Computed values

Calculations on solid Re(C9H18N)O3 (C9H18N has SMILES CC1(C)CCCC(C)(C)[N-]1) (molecular crystal, space group Pnma, 4 formula units per primitive cell) with r2SCAN+rVV10//rev-vdW-DF2 (remark: the same calculation in rev-vdW-DF2 missed its lab check on differences between like compounds; melting and decomposition are ignored) yield a log10 of the vapor pressure in Pa (25 °C) of -3.9, a log10 of the vapor pressure in Pa (75 °C) of -1.0, a log10 of the vapor pressure in Pa (125 °C) of 1.1, a log10 of the vapor pressure in Pa (175 °C) of 2.7 and a sublimation temperature at a vapor pressure of 1 Torr of 428 K.
With HSE06, we obtain for Mn_Zr in monoclinic zirconium oxide (charge -2, spin 5/2, about C1 symmetry, nucleus: Zr with 7 O at 1.97 to 2.33 Å, 3.85 Å from the atom with the most spin) (remark: hardly checked against measurements for such a metal; the isotropic part is numerically unsure by about 3 MHz; the isotropic part lacks core polarization) an isotropic ⁹¹Zr hyperfine coupling a of -1.13 MHz.
With RPBE on r2SCAN+rVV10 geometries, we obtain for the short-circuited Ru(0001)/Pca2_1-ZrO2(111)/Ru(0001) heterostructure (6 cation planes thick, hcp Ru strained to fit the film, abrupt single-domain model, polarization counted from cubic fluorite, with 1/2 H added for each outermost cation at its top interface, at the top electrode) (remark: the same calculation in r2SCAN+rVV10 missed its lab check; includes any change in the interface's bonding) a change in the electron barrier on polarization switching (pointing away from the electrode minus toward it) of -0.01 eV.
With LC-ωPBE-D3(BJ)/SMD//B3LYP-D4, we obtain for the aqueous cleavage of the Si-O bond of Si(OH)3-OH by HF2⁻ (2 further explicit waters, etchant at 1 mol/L, associative path) (remark: this method missed its lab check) a Gibbs energy barrier at 25 °C (largest rise from the reactants or any minimum reached first) of 48.4 kJ/mol and a log10 of the Eyring rate per bond in s⁻¹ (25 °C, 1 mol/L of etchant) of 4.3.
Calculations on a freestanding HfO2 membrane with (001) faces and 6 cation layers, derived from the antipolar orthorhombic Pbca polymorph (indexed on a 10.0 × 5.2 × 5.0 Å cell, with 5 H2O taken up on each face per 52 Å² cell) with r2SCAN+rVV10 (remark: not checked against measurements; the bare film is only metastable; some molecules are loosely bound and turn easily; sensitive to the arrangement of H) yield a change in ionisation energy from the bare film (from the bulk band edge, mean of both faces) of -1.54 eV.
With r2SCAN-D4/SMD//B3LYP-D4 with no outer waters, we obtain for the aqueous conversion of [Ce(H2P2O7)(H2O)7]⁺ (capped square antiprismatic, doublet, ligand bound by 2 phosphoryl O, protonated at phosphoryl O ×2) to [Ce(H2P2O7)(H2O)7]⁺ (dodecahedral, doublet, ligand bound by 1 phosphoryl O, protonated at phosphoryl O ×2) (ligand, in any protonation state: pyrophosphate) (remark: not checked against measurements; Ce's f orbital was held fixed, which can move it by several kJ/mol) a standard Gibbs energy change at 25 °C of 9.7 kJ/mol.
Calculations on a surface Cl atom (bonded to Al of the adsorbate; 0.6 Å above the adsorbate-free surface's top heavy atom) beside reacted AlMe2Cl (split into CH3AlCl2 (with Cl from the slab, on Cl) and CH3 (on Si)) on α-cristobalite SiO2(101) surface with 4.9 Cl atoms per nm² (coverage 0.61 per nm²) with PBEsol ΔSCF on r2SCAN+rVV10 geometries (remark: its lab check passed, but had no case like this; other products may be lower) yield a core-level Cl 2p3/2 binding energy (from the vacuum level of the adsorbate-free surface, calibrated to one measured line) of 204.57 eV.
Calculations on an O atom (bonded to 3 In and 1 Zn at 2.05 to 2.24 Å) in amorphous InGaZnO_x (In/Ga/Zn molar ratio 2/1/3) (defect-free, quenched sample 5) with LAK on r2SCAN geometries (remark: such values missed their lab check; a learned potential made the glass) yield a quadrupole coupling C_Q of ¹⁷O of -2.01 MHz.
With r2SCAN ΔSCF, we obtain for a Zn atom (with a share of the trapped electrons; neighbours O at 1.99, 2.05 and 2.17 Å; nearest metal Zn at 2.42 Å; 4.03 Å from the defect) at interstitial H (charge -1; as a hydroxyl; nearest metals Zn at 2.5 Å, Zn at 2.5 Å, Zn at 3.3 Å, Zn at 3.4 Å and Zn at 3.6 Å) in a-GaZnO (Ga:Zn = 1:5) (remark: not checked against measurements; a learned potential made the glass; it may ionize in a larger cell; metals trap two of the electrons, and in HSE06 such forms are almost never as stable as charge +1; without the cell's charged background, about 0.2 eV higher per unit of positive charge) a core-level Zn 2p binding-energy shift (relative to its element's mean in the defect-free film) of -0.36 eV.
Calculations on an O atom (bonded to 3 Ga; 2.55 Å from the defect) at an O vacancy with one H 2.6 Å away (charge -1; as H on metal; the missing O was bonded to 1 Ga and 3 Zn; the metals nearest to the vacant site are Ga at 1.5 Å, Zn at 1.7 Å, Zn at 1.8 Å, Zn at 3.0 Å and Ga at 3.3 Å) in amorphous InGaZnO_x (In/Ga/Zn molar ratio 1/3/2) with r2SCAN (remark: such values missed their lab check; a learned potential made the glass; metals trap two of the electrons, and in HSE06 such forms are almost never as stable as charge +1) yield a quadrupole coupling C_Q of ¹⁷O of 4.02 MHz and a field-gradient asymmetry η of 0.61.
With r2SCAN, we obtain for an In atom (neighbours O at 2.06, 2.12, 2.18, 2.31 and 2.63 Å; H at 1.76 Å; nearest metal Ga at 3.12 Å; 1.76 Å from the defect) at an O vacancy with two H 2.2 and 4.7 Å away (charge +2; as one H on metal and a hydroxyl; the missing O was bonded to 2 In, 1 Ga and 1 Zn; the metals nearest to the vacant site are Zn at 2.0 Å, Ga at 2.1 Å, In at 2.5 Å, In at 2.9 Å and Ga at 3.2 Å) in amorphous InGaZnO_x (In/Ga/Zn molar ratio 1/2/1) (remark: such values missed their lab check, which had only other elements; a learned potential made the glass) a quadrupole coupling C_Q of ¹¹⁵In of -346 MHz and a field-gradient asymmetry η of 0.48.
With HSE06 on r2SCAN geometries, we obtain for an O atom (bonded to 2 In and 2 Zn; 3.35 Å from the defect) at an O vacancy (charge +2; the missing O was bonded to 2 In and 2 Zn; nearest metals Zn at 1.9 Å, In at 1.9 Å, Zn at 2.0 Å, In at 2.5 Å and Zn at 3.0 Å) in a-InZnO (In:Zn = 1:2) (remark: such values missed their lab check; a learned potential made the glass) a quadrupole coupling C_Q of ¹⁷O of 3.37 MHz.
With r2SCAN+rVV10, we obtain for a free-standing (011) film of 8 cation layers cut from polar orthorhombic (Pca21) Hf0.5Zr0.5O2 (polar axis c, Hf and Zr in alternate planes, with 3 × (O replaced by NH) on each face per 37 Å² cell) (remark: not checked against measurements; it may have no barrier to the lower form; only metastable) a change from the bulk in the spacing between cation layers 4 and 5 (counted from the polarization's positive face) of -0.4 %, a change from the bulk in the spacing between cation layers 5 and 6 (counted from the polarization's positive face) of -3.1 % and a change from the bulk in the spacing between cation layers 6 and 7 (counted from the polarization's positive face) of 6.6 %.
With r2SCAN+rVV10, we obtain for a 3-atom magnesium cluster supported on clean CoSi2(111) with Si-Co-Si trilayer termination (lowest flat-lying form) a shortest Mg-Mg distance within the cluster of 3.83 Å, a shortest distance to a surface Si atom of 2.58 Å, a net Bader charge on the cluster of 4.48 e, a net Hirshfeld spin moment on the cluster of 0.0 μB and an adhesion energy against the free cluster frozen in this shape (positive if bound) of 8.51 eV.
Calculations on the Mg_Si–C_N complex in β-trisilicon tetranitride (charge 0, spin 1/2, on the N site with 3 Si at a mean 1.73 Å, about C1 symmetry, nucleus: Si with 3 N at 1.71 to 1.73 Å and 1 C at 1.91 Å, 1.91 Å from the atom with the most spin, the higher in isotropic coupling's size of 2 such) with HSE06 yield a net spin on the atom (in its Voronoi cell) of 0.002 electrons, a net s spin on the atom (in its PAW sphere) of -0.003 electrons, a net p spin on the atom (in its PAW sphere) of -0.005 electrons and a net d spin on the atom (in its PAW sphere) of 0.005 electrons.
Calculations on gaseous InMe(NiPr2) (name: (diisopropylamido)(methyl)indium) with G0W0@ωB97X-D3(BJ)//ωB97X-D3(BJ) (remark: not checked against measurements) yield a binding energy of occupied level 25 (counted from the highest, with levels of like energy grouped) of 24.8 eV and a binding energy of occupied level 26 (counted from the highest, with levels of like energy grouped) of 27.0 eV.
With transition-state theory on RPBE with PBEsol's prefactor, we obtain for a single Ag adatom at a type-A step edge (square microfacet) of Pt(111) (remark: the same calculation in r2SCAN+rVV10 missed its lab check on barriers; only a scale, as the barrier is under 3 kT) a rate per path of descending the step by a hop (400 °C) of 1.2e+11 s⁻¹.
With PBE0-D3(BJ)/SMD//B3LYP-D4, we obtain for the cleavage of the Ge–Ge bond in the Ge cluster model GeH2(GeH3)-GeH3 by aqueous HF2⁻ (4 further explicit waters, etchant at 1 mol/L, direct path with no adduct) (remark: this method missed its lab check; a structure keeps a stray imaginary mode) a Gibbs energy of the product complex relative to the separated reactants (25 °C) of 50.4 kJ/mol.
With r2SCAN+rVV10, we obtain for the etch step (*Ge)2(*GeH)Ge• + ClF3(g) → (*Ge)2(*GeH)GeF + ClF2(g) (the dangling bond taking F from ClF3) on H-terminated Ge(100)-(2×1) (one H per dimer atom) (1.28 nm² cell) (remark: a structure isn't fully relaxed) a change in the cell's outward dipole (after the step, with any gaseous product gone, from the surface before the step) of -0.20 e Å.
Calculations on an O atom (bonded to 1 Ga and 3 Zn; 2.62 Å from the defect) at interstitial H (charge +1; as a hydroxyl; nearest metals Zn at 2.4 Å, Ga at 2.4 Å, In at 2.4 Å, In at 2.5 Å and Zn at 2.6 Å) in amorphous InGaZnO_x (In/Ga/Zn molar ratio 5/1/3) with r2SCAN (remark: not checked against measurements; a learned potential made the glass; without the cell's charged background, about 0.2 eV higher per unit of positive charge; with the core hole its sign may differ) yield an initial-state O 1s binding-energy shift (relative to its element's mean in the defect-free film) of 0.40 eV and an initial-state O 1s binding-energy shift (relative to the same atom without the defect) of 0.06 eV.
With HSE06, we obtain for interstitial hydrogen near the interfaces of Si3N4 with the two polar faces of GaN (2.7 Å into the amorphous Si3N4 from interface 1, the Ga face, (0001), of GaN against Si3N4, bonded to 1 N at charge +2, bonded to 1 Si at charge -1) (remark: one site in one model; the H stays a proton, with its electrons on the stack's own atoms) a net spin moment (charge state 0) of 1 μB, a length of the H atom's shortest bond, to N (charge state 0) of 1.019 Å, an intrinsic atomic orbital (IAO) charge of the H atom (charge state 0) of 0.29 e and a largest Hirshfeld spin of one atom, on Si (charge state 0) of 0.47 μB.
Calculations on an N atom (bonded to 4 Ga at 1.86 to 2.01 Å; 3.2 Å from the defect's centre; 3.5 Å into the GaN from the interface at the N face (000-1) of GaN) at an N vacancy (charge +3; 3.6 Å into the GaN from the interface at the N face (000-1) of GaN) in a stack of fully strained Al0.25Ga0.75N epilayer on GaN(0001) with HSE06 ΔSCF (remark: atoms' shifts narrowly missed their lab check; one small model of the interface; the alloy is an ordered stand-in) yield a core-level N 1s binding-energy shift (relative to the same atom without the defect) of 1.30 eV.
With r2SCAN-D4//ωB97X-D3(BJ), we obtain for the gas-phase dissociative ionization e⁻ + Ni(OH)(hfac) → Ni(OH)⁺ + hfac + 2 e⁻ (hfac: hexafluoroacetylacetonato) (remark: not checked against measurements) a thermochemical threshold energy at 0 K of 12.92 eV.
With HSE06 on r2SCAN geometries, we obtain for a Zn atom (neighbours O at 1.86, 1.88 and 1.91 Å; nearest metal Ga at 3.06 Å; 4.64 Å from the defect) at an O vacancy with two H 3.0 Å away (charge +1; as H2; the missing O was bonded to 1 Ga and 2 Zn; the metals nearest to the vacant site are Ga at 1.8 Å, Zn at 2.6 Å, Zn at 2.8 Å, In at 3.1 Å and Ga at 3.7 Å) in InGaZnO4 (amorphous, low density, 4.75 g/cm³) (remark: a learned potential made the glass; the structure isn't a minimum in HSE06; this form is never the stable one in HSE06) a net s spin on the atom (in its PAW sphere) of 0.004 electrons, a net p spin on the atom (in its PAW sphere) of 0.003 electrons and a net d spin on the atom (in its PAW sphere) of 0.001 electrons.
Calculations on monolayer SnSSe on monolayer ZrS2, S-Sn-Se from the bottom, in AbC CbA stacking (sites lettered from the bottom, anions in capitals, strained to a common lattice) with rev-vdW-DF2 (remark: not checked against measurements; sensitive to the choice of valence shells) yield an energy relative to AbC AcB stacking of 75.56 meV per unit cell and an interlayer spacing between the facing atomic planes of 3.539 Å.
Calculations on In on Ga's site next to Li on Ga's site in wurtzite GaN (P63mc) (charge 0, spin 1, about C1 symmetry, nucleus: Li with 4 N at 1.91 to 2.26 Å, part of the defect, 2.26 Å from the atom with the most spin) with HSE06 yield an isotropic ⁷Li hyperfine coupling a of -6.60 MHz, an axial ⁷Li hyperfine coupling b (A∥ = a + 2b) of -1.50 MHz, a quadrupole coupling eQVzz/h of ⁷Li of 0.40 MHz, a field-gradient asymmetry η of 0.38, a net spin on the atom (in its Voronoi cell) of 0.058 electrons and a net s spin on the atom (in its PAW sphere) of -0.001 electrons.
Calculations on a Ga atom (bonded to 4 O; 2.70 Å from the defect) at an O vacancy holding one H (charge -1; as H on metal; the missing O was bonded to 3 Ga; nearest metals Ga at 1.2 Å, Ga at 1.8 Å, Ga at 2.8 Å, Ga at 2.9 Å and Zn at 3.5 Å) in amorphous Ga-Zn oxide (Ga:Zn = 2:1) with LAK on r2SCAN geometries (remark: such values missed their lab check; a learned potential made the glass; metals trap two of the electrons; the sign means little, as η is near 1) yield a quadrupole coupling C_Q of ⁷¹Ga of -14.4 MHz.
With LAK ΔSCF on r2SCAN geometries, we obtain for an In atom (with a share of the trapped electrons; neighbours O at 2.14, 2.15 and 2.35 Å; nearest metal Zn at 2.71 Å; 3.26 Å from the defect) at interstitial H (charge -1; as a hydroxyl; nearest metals Ga at 2.3 Å, Zn at 2.4 Å, In at 2.9 Å, Zn at 3.1 Å and In at 3.3 Å) in amorphous In-Ga-Zn oxide (In:Ga:Zn = 2:1:2) (remark: not checked against measurements; a learned potential made the glass; the structure isn't a minimum in HSE06; metals trap two of the electrons, and in HSE06 such forms are almost never as stable as charge +1; includes a lasting rearrangement of the glass; without the cell's charged background, about 0.2 eV higher per unit of positive charge) a core-level In 3d binding-energy shift (relative to its element's mean in the defect-free film) of -0.34 eV.
With HSE06 ΔSCF on r2SCAN+rVV10 geometries, we obtain for a C atom (bonded to 3 H and C) of intact adsorbed EtCOOH on hydroxylated anatase TiO2(001) at a terminal OH coverage of 4.7 nm⁻² (coverage 0.78 per nm²) (remark: not checked against measurements; the real surface's full reconstruction is left out) a core-level C 1s binding-energy shift (relative to C bonded to 3 H and C in gaseous EtCOOH) of -0.54 eV.
Calculations on the complex formed by vanadium substituting for Si and As substituting for Si in 4H-carborundum (4H polytype, charge +1, spin 1/2, on the hexagonal site of Si and the quasi-cubic site of Si, about Cs symmetry, nucleus: C with 3 Si at 1.87 Å and 1 V at 1.97 Å, 1.97 Å from the atom with the most spin) with HSE06 yield an isotropic ¹³C hyperfine coupling a of -17.5 MHz, an axial ¹³C hyperfine coupling b (A∥ = a + 2b) of 1.67 MHz, a net spin on the atom (in its Voronoi cell) of -0.009 electrons, a net s spin on the atom (in its PAW sphere) of -0.003 electrons and a net p spin on the atom (in its PAW sphere) of -0.016 electrons.
With HSE06, we obtain for an N vacancy near the interface of Al2SiO5 on GaN(0001) (1.5 Å into the GaN from interface 1, the Ga face, (0001), of GaN against Al2SiO5, at a site bonded to 4 Ga) (remark: one site in one model; a charge may be bound only by the small cell; this method missed its lab check) an effective correlation energy U (charge -1) of 1.59 eV and an effective correlation energy U (charge -2) of 0.05 eV.
Calculations on interstitial O near the interface of amorphous Al2O3 on amorphous InGa3Zn2O8 (2.4 Å into the amorphous Al2O3 from interface 1, bonded to 3 Al + 1 O at charge 0, bonded to 4 Al at charge -2) with HISS (remark: one site in one model; the same calculation in HSE06 missed its lab check) yield a transition level above valence band of amorphous InGa3Zn2O8 (0/-2) of 2.96 eV.